Simulation summary

## orthorhombic Si2CN4 (Aea2), Ta at an interstitial site
hybrid DFT (HSE06) results
minimum Ta–N interatomic distance in charge state -3: 2.00 Å

## 2H-AlN, Ta-for-Al substitution, q = +1, S = 1/2, no electron-phonon scattering, orientational average
HSE06 (partly with r2SCAN force constants) + T-matrix and Boltzmann transport results
remark: the same calculation in r2SCAN missed its lab check on dopants that give free carriers; the defect's scattering is probably a little low; leaves out scattering by the defect's spin or reorientation; from a small supercell, whose images affect the defect strongly; the force constants are rough
critical defect concentration for a 10% drop in κ_L at room temperature: 1.3e+18 cm⁻³
critical defect concentration for a 50% drop in κ_L at room temperature: 3.1e+19 cm⁻³

## amorphous oxide of In and Zn in the atomic ratio 5:1, In atom (neighbours O at 2.05, 2.05, 2.06 and 2.18 Å; nearest metal In at 3.16 Å; 2.43 Å from the defect) at an O vacancy (charge +2; the missing O was bonded to 4 In; nearest metals In at 2.4 Å, In at 2.4 Å, In at 2.5 Å, In at 2.6 Å and Zn at 3.7 Å)
DFT (r2SCAN) results
remark: such values missed their lab check, which had only other elements; a learned potential made the glass
indium-115 quadrupolar coupling C_Q: 303 MHz
asymmetry parameter η of the electric field gradient tensor: 0.15

## amorphous phase of Si2N2O, reaction Si-N + CH3OH → Si-OCH3 + H-N of one molecule with one Si-N bond, for a single 1.74 Å bond selected for a low-lying final state, target Si attached to 1 O and 3 N, leaving N 3-fold coordinated by Si at 115° and 121° to the bond
r2SCAN+rVV10 results
remark: this method missed its lab check on reaction energies; a learned potential made the glass; the attacked bond doesn't fully break
reaction free energy ΔG (T = 25 °C, p = 1 bar for each gas): -0.17 eV
reaction free energy ΔG (T = 400 °C, p = 1 bar for each gas): 0.59 eV
reaction free energy ΔG (T = 900 °C, p = 1 bar for each gas): 1.57 eV